cubic CuZnAs (space group No. 216), cadmium incorporated on the zinc sublattice, sublattice concentration 1/8 by LDA → DOS within ~0.4 eV of EF 0.257 states/eV per atom
hexagonal Ru₂B₃ (space group No. 194), yttrium incorporated on the ruthenium sublattice, x_Y = 25% by MS2 → DOS within ~0.4 eV of EF 0.259 states/eV per atom
rhombohedral LiFePb₂O₆ (space group No. 146), neutral oxygen vacancy (next to 1 Fe), 40 atoms per supercell by r2SCAN → DOS within ~0.4 eV of EF 0.196 states/eV per atom, spin polarization around the Fermi energy -34.33 %, total spin moment per cell 8.26 μ_B, largest local magnetic moment (spin contribution) 2.902 μ_B
trigonal Ga₂Al₆N₇P (space group No. 156), neutral aluminum on the gallium site (next to 4 N), 48 atoms per supercell by PBEsol → DOS within ~0.4 eV of EF 0.079 states/eV per atom
Mg3ZrTa2Zn3Sn3 (space group P-1) by PBEsol → DOS within ~0.4 eV of EF 0.530 states/eV per atom, VRH shear modulus G 52.16 GPa, E_VRH 132.6 GPa, highest phonon frequency at q = 0 for the cell used in the calculation 319.9 cm-1, mixing enthalpy with respect to Pmmm MgZrZnSn and Pmmm MgTaZnSn -0.804 meV per atom, Poisson's ratio (Hill) 0.271
Ca4Pd2N (space group I4/mmm), F substituting for N, 1 in 5 by optB88-vdW → DOS within ~0.4 eV of EF 0.458 states/eV per atom
orthorhombic In₃GaN₂As₂ (space group No. 38), cadmium incorporated on the gallium sublattice, sublattice concentration 1/4 by r2SCAN → DOS within ~0.4 eV of EF 0.181 states/eV per atom
tetragonal Rh₅InAl₄ (space group No. 123) by r2SCAN+SOC → DOS within ~0.4 eV of EF 0.246 states/eV per atom
CrSnS2 (space group P-1) by HSE06 → DOS within ~0.4 eV of EF 0.203 states/eV per atom, largest local magnetic moment (spin contribution) 2.777 μ_B
monoclinic TiNi₂Te₃ (space group No. 11), hafnium incorporated on the titanium sublattice, sublattice concentration 1/4 by r2SCAN+rVV10+SOC → DOS within ~0.4 eV of EF 0.755 states/eV per atom
trigonal Zr₅Sb₃S (space group No. 162) by r2SCAN → DOS within ~0.4 eV of EF 0.527 states/eV per atom
CaCo2BP (space group I4mm), Mn substituting for Co, 1 in 10 by r2SCAN → DOS within ~0.4 eV of EF 0.437 states/eV per atom
α-cobalt (space group No. 194), aluminum at a substitutional site, sublattice concentration 1/36 by LDA → DOS within ~0.4 eV of EF 1.176 states/eV per atom, spin polarization around the Fermi energy -31.75 %, largest local magnetic moment (spin contribution) 1.574 μ_B
YCu3Al2 (space group Cmcm) by HSE06 → DOS within ~0.4 eV of EF 0.326 states/eV per atom
tetragonal ZrPtIn₅ (space group No. 123), copper incorporated on the platinum sublattice, sublattice concentration 1/4 by r2SCAN+rVV10 → DOS within ~0.4 eV of EF 0.437 states/eV per atom
orthorhombic Pd₈TaIn₇ (space group No. 65), mid pair by r2SCAN → DOS within ~0.4 eV of EF 0.407 states/eV per atom
Cu2SiSe3 (space group Imm2), As substituting for Se (next to 3 Cu and 1 Si), 1 in 15 by PBEsol → DOS within ~0.4 eV of EF 0.212 states/eV per atom
β′-Mg₉Si₅, calcium incorporated on the magnesium sublattice (4-fold site), sublattice concentration 1/18 by optPBE-vdW → DOS within ~0.4 eV of EF 0.106 states/eV per atom
tetragonal SrFe₂PAs (space group No. 107), lead incorporated on the arsenic sublattice, sublattice concentration 1/5 by HSE06 → DOS within ~0.4 eV of EF 0.302 states/eV per atom
MgCu4Bi (space group F-43m), Pt substituting for Cu, 1 in 16 by HSE06 → DOS within ~0.4 eV of EF 0.294 states/eV per atom
orthorhombic ScFeCo₂Sb₂ (space group No. 31) by r2SCAN → DOS within ~0.4 eV of EF 0.458 states/eV per atom, spin polarization around the Fermi energy 42.36 %, largest local magnetic moment (spin contribution) 3.087 μ_B
tetragonal TiMoAl₆ (space group No. 123), neutral aluminum on the molybdenum site, 32 atoms per supercell by HSE06 → DOS within ~0.4 eV of EF 0.239 states/eV per atom
cubic Cu₆BiO₈ (space group No. 225), neutral interstitial bismuth, 30 atoms per supercell by HSE12s → DOS within ~0.4 eV of EF 0.499 states/eV per atom
monoclinic YbAu₄ (space group No. 12), indium incorporated on the gold sublattice, sublattice concentration 1/24 by HSE06 (remark: doubtful) → DOS within ~0.4 eV of EF 0.372 states/eV per atom